DFT results

[LAK on r²SCAN geometries] a-Ga-Zn-O (cation ratio Ga:Zn = 2:1), O atom (bonded to 3 Ga; 3.28 Å from the defect) at an O vacancy holding one H (charge -1; as H on metal; the missing O was bonded to 3 Ga; nearest metals Ga at 1.9 Å, Ga at 1.9 Å, Ga at 2.3 Å, Zn at 3.2 Å and Ga at 3.3 Å) (remark: such values missed their lab check; a learned potential made the glass; metals trap two of the electrons, and in HSE06 such forms are almost never as stable as charge +1): ¹⁷O QCC (C_Q) = 4.01 MHz
[r²SCAN] amorphous oxide with a metal composition of In:Ga:Zn = 3:2:1, In atom (bonded to 5 O; 3.15 Å from the defect) at interstitial H (charge -1; as H on metal; nearest metals Zn at 1.8 Å, In at 1.9 Å, Ga at 2.9 Å, Zn at 3.1 Å and In at 3.1 Å) (remark: such values missed their lab check, which had only other elements; a learned potential made the glass; usually not the lowest form at this charge): ¹¹⁵In NQCC (C_Q) = 207 MHz, electric-field-gradient (EFG) asymmetry η = 0.13
[transition-state theory on HSE06-D3(BJ)//r²SCAN+rVV10] OH-terminated amorphous TiO₂ (4.1 OH nm⁻²), reaction OH* + EtOH → OEt* + H2O (EtOH = ethanol), 1.46 nm² cell, gas at 10 Pa (remark: r2SCAN+rVV10 missed its lab check on sticking probabilities; a lower path may exist; one patch of a glass that a learned potential made; the saddle may be that of another motion): Arrhenius activation energy at 250 °C, relative to the adsorbed state = 0.67 eV, base-10 logarithm of the unimolecular rate constant from the adsorbed state in s⁻¹ at 250 °C = 7.5, decadic logarithm of the reverse reaction rate constant, k in s⁻¹, at 250 °C = 12.7, log10 of the probability of reaction per gas-surface collision at 250 °C = -1.9
[r²SCAN+rVV10] clean Si(001)-(2×1) surface, band of the antisymmetric Si-H stretch of SiH3 bonded to Ge (2 modes per cell) at the reacting site after the step SiH4(g) → SiH3* + H* (at neighbouring atoms of two dimers in one row (bare Ge and bare Ge)), 2.4 nm² cell (remark: the product may have lower forms): average length of the stretching bonds = 1.483 Å, Cartesian spring constant between the bonded atoms along the internuclear axis = 16.9 eV/Å²
[r²SCAN-D4/SMD//B3LYP-D4 with no outer waters] the aqueous equilibrium [Fe(H2O)6]²⁺ + C3H2O4²⁻ ⇌ [Fe(C3H2O4)(H2O)4] + 2 H2O, ligand, in any protonation state: malonate (remark: the same calculation in ωB97M-V/SMD missed its lab check; the method's mean absolute error on like measurements is 8.8 log units): log10 of the complex formation constant at 25 °C = 13.7
[CCSD(T)//ωB97X-D3(BJ)] the gas-phase dissociation AlH(OH) → Al(OH) + H (remark: not checked against measurements): BDE at 0 K = 1.45 eV
[transition-state theory on optB88-vdW//r²SCAN+rVV10] clean Mo(110) surface, bis(ethylbenzene)molybdenum adsorbed on a full inhibitor layer of butanal (bound by butanal → C4H7O* + ½ H2; 5.9 per nm²), less one molecule per cell,, 1.54 nm² cell, gas at 10 Pa (remark: not checked against measurements; with estimated vibrations): log10 of the equilibrium fractional coverage of the molecular (non-dissociated) precursor state at 250 °C, ignoring its reactions = -7.0
[r²SCAN-D4//ωB97X-D3(BJ)] gas-phase dissociative ionization e⁻ + AsCl2(OEt) → AsCl2⁺ + OEt + 2 e⁻ (remark: not checked against measurements; a structure keeps a stray imaginary mode): thermochemical threshold Eth(0 K) = 11.63 eV